DFT (PBE) run on ordered In₀.₅Ga₀.₅Se, freestanding sheet (remark: doubtful) finished: ionisation energy = 5.99 eV
HSE06@PBE run on In2Ga2SSe3, sheet, +4.8% biaxial strain in its plane (remark: doubtful) finished: ionisation energy = 6.25 eV
DFT (r2SCAN) run on Ga6 S3 Se2 Te1, freestanding sheet, uniaxially strained by +1.6% along a shortest lattice vector (remark: doubtful) finished: ionisation energy = 6.23 eV
DFT (LDA) run on S4 Sn1 Zr1, freestanding sheet finished: ionisation energy = 6.63 eV
DFT (PBE) run on In1 Te1, freestanding sheet finished: ionisation energy = 5.27 eV
optB86b-vdW run on ordered Mo₀.₅W₀.₅Se₂, freestanding sheet finished: ionisation energy = 5.38 eV
DFT (PBE) run on ordered Mo₀.₅W₀.₅S₂, freestanding sheet finished: ionisation energy = 5.84 eV
DFT (PBE) run on ordered GeS₀.₅Se₀.₅, freestanding sheet finished: ionisation energy = 4.75 eV